Task: estimate the rev-vdW-DF2 with HSE06 band edges result for H on N's site in Ta3N5 (Cmcm) (on the 8f site with 3 Ta neighbours at a mean 2.01 Å, with the pure elements as reservoirs) (remark: not checked against measurements).
Answer: formation energy with Fermi level in mid gap 0.78 eV and most stable charge with Fermi level in mid gap 2 e